Simulation summary

We ran PBEsol on Hg₃SeTe₂ (112̄0) (P3m1, #156) (slab thickness = 4.5 Å) and found that its IP is 5.10 eV.

We ran HSE06@PBE on a (001)-oriented slab of silicon dioxide (SiO₂) (about 7 Å thick, with sulfur in place of the outermost oxygen) and found that its IP is 7.90 eV.

We ran HSE06@PBE on the (10-10) surface of wurtzite AlP (P63mc) (10.0 Å film) and found that its IP is 6.19 eV.

When In₃PSb₂ (010) (Imm2, #44) (slab thickness = 13.4 Å) is calculated with PBEsol, the IP is 4.57 eV.

We ran PBEsol on Cr-site Al in a sheet of GeCrTe₃ (25% Al doping) and found that its IP is 5.01 eV.

When corundum-type gallia (0001) (slab thickness = 4.5 Å) is calculated with optB86b-vdW, the IP is 6.37 eV.

When an ultrathin sheet of MoWS₄ (Pmma, #51) (2-layer slab) is calculated with PBE+D3(BJ), the IP is 5.34 eV.

We ran LDA on Al₂InN₃ (112̄0) (P3m1, #156) (slab thickness = 6.5 Å) and found that its IP is 5.57 eV.

Experiment gives GaSe (phase not stated) an ionisation energy of 5.4 eV. When an ultrathin sheet of β-gallium(II) selenide (2-layer slab) is calculated with r2SCAN, the IP is 5.75 eV.

As measured, AlAs (F-43m) has an ionisation energy of 6 eV. When the (11-20) surface of wurtzite AlAs (P63mc) (4.0 Å film) is calculated with r2SCAN+D3(BJ), the IP is 5.98 eV.

When a (112̄0)-oriented surface of magnesium silicon arsenide (MgSiAs₂) (P3m1, #156) (slab thickness = 8.0 Å) is calculated with PBEsol, the IP is 4.93 eV.

When GeHfO₄ (010) (P2₁/m, #11) (slab thickness = 7.8 Å) is calculated with HSE06@PBE, the IP is 8.69 eV.

When anatase-type zirconium oxide (110) (slab thickness = 5.6 Å) is calculated with PBE, the IP is 6.48 eV.

When GeSiO₄ (001) (P2₁/c, #14) (slab thickness = 7.1 Å) is calculated with HSE06@PBE, the IP is 8.54 eV.

We ran optB88-vdW on an ultrathin sheet of antimony(III) bromide (SbBr₃) (C2/m, #12) (2-layer slab) and found that its IP is 6.76 eV.

We ran PBEsol on GaIn₄As₂Sb₃ (010) (Cm, #8) (slab thickness = 4.4 Å) and found that its IP is 4.91 eV.

When SnSi₂N₄ (010) (P2₁/m, #11) (slab thickness = 6.1 Å) is calculated with PBEsol+D3(BJ), the IP is 5.76 eV.

When the (11-20) surface of CuPt-ordered Ga2AsSb (R3m) (6.3 Å film) is calculated with PBE, the IP is 4.80 eV.

As measured, the (110) surface of InP (F-43m) has an ionisation energy of 5.69 eV (zincblende, (110) face, 300 K, photoemission). When a (110)-oriented surface of indium(III) phosphide (InP) (slab thickness = 12.5 Å) is calculated with PBEsol, the IP is 5.19 eV.

When a (100)-oriented surface of hafnium dioxide (HfO₂) (P4₂/nmc, #137) (slab thickness = 5.3 Å) is calculated with HSE06@PBE, the IP is 5.80 eV.

We ran r2SCAN+D3(BJ) on a sheet of In3Ga3Se5Te (Cm) (1 layer) (remark: doubtful) and found that its IP is 5.91 eV.

When an ultrathin sheet of BiLaO₂I₂ (P4mm, #99) (3-layer slab) is calculated with PBE+D4 (remark: doubtful), the IP is 6.41 eV.

When an ultrathin sheet of tin(II) sulfide (SnS) is calculated with HSE06, the IP is 5.02 eV.

When an ultrathin sheet of GaInSe₂ (P6₃mc, #186) (3-layer slab) is calculated with rSCAN (remark: doubtful), the IP is 5.42 eV.

When Al₅P₂As₃ (112̄0) (R3m, #160) (slab thickness = 7.9 Å) is calculated with LAK, the IP is 5.86 eV.

When AlGa₂P₃ (112̄0) (P3m1, #156) (slab thickness = 7.7 Å) is calculated with PBE+D3, the IP is 5.44 eV.

When an ultrathin sheet of Pb₃SnO₄ (I4mm, #107) (2-layer slab) is calculated with LDA (remark: doubtful), the IP is 3.78 eV.

When an ultrathin sheet of PdPtSe₂S₂ (Pc, #7) (2-layer slab) is calculated with rev-vdW-DF2, the IP is 5.26 eV.

We ran HSE06 on a sheet of BN (Fmm2) (2 layers) and found that its IP is 6.56 eV.

When an ultrathin sheet of GaIn₂Se₃ is calculated with PBEsol, the IP is 5.70 eV.

When a sheet of Sn2ZnO3 (P21/m) (2 layers) is calculated with PBE+D3(BJ), the IP is 4.86 eV.

We ran HSE06@PBE on GaInPAs (112̄0) (R3m, #160) (slab thickness = 12.4 Å) and found that its IP is 5.43 eV.